Simulation summary

* GeSi7 [P1], neutral germanium antisite on the silicon site (site 3 of 7), 32-atom host supercell: DFT (PBEsol) mean outward relaxation of the nearest neighbours around the defect 0.035 Å, largest host-atom relaxation distance 0.036 Å
* MoWC [P3m1]: PET-OMAD-S (machine-learned potential) G_Hill 112.5 GPa, E_VRH 298.1 GPa, second-order elastic constant C11 419.7 GPa, second-order elastic constant C12 186.1 GPa, second-order elastic constant C13 215.9 GPa, second-order elastic constant C33 493.1 GPa
* W4GeSi7 [Amm2], zinc-for-silicon substitution (site 1 of 5), 1/21 substitution: DFT (PBEsol) energy of substitution 0.94 eV
* (100) orthorhombic magnesium germanium nitride surface, 13.8 Å thick film: PBE+D3 electron affinity 3.38 eV
* AlCdBaSi2 [P3m1]: DFT (PBE) DOS within ~0.4 eV of EF 0.441 states/eV per atom
* TiHfMg4O8 [P222_1], neutral oxygen monovacancy (site 1 of 4), 28-atom host supercell: DFT (PBEsol) theoretical width of the largest electronic gap close to EF 2.393 eV, theoretical highest occupied to lowest unoccupied eigenvalue gap 0.829 eV
* Pt4O4SeS3 [P3m1]: DFT-LDA (remark: doubtful: it includes the strain energy of another functional's geometry) formation energy referenced to the P3m1 phases of PtOSe and PtOS 0.078 meV per atom
* Ni2GeSi [Pmm2], (110) surface, 9.0 Å film: DFT-LDA (remark: doubtful: it includes the strain energy of another functional's geometry) γ_surf 1.14 J m⁻²
* BiSrS2F [P4/nmm], freestanding sheet, layer count 1: optB88-vdW electron affinity 4.50 eV
* (11-20) CrCsS2 surface [R-3m], 5.5 Å thick film: DFT (PBEsol) magnetic moment 0.54 μ_B/atom
* Fe2P-type Pd2Ge: r2SCAN meta-GGA (remark: doubtful: it includes the strain energy of another functional's geometry) E_form -0.53 eV per atom
* (010) Al3Ga2P2As3 surface [Cm], 7.9 Å thick film: DFT (PBEsol) electron affinity 4.29 eV